Simulation summary

Ca₄PbO₅ in I4/m, No. 87 / HSE / calculated band-gap energy: 3.48 eV